DFT results

According to r²SCAN, a freestanding sheet of CdH2O2 in P-3m1, trigonal (2 ML) has an average electron effective mass of 0.36 m0.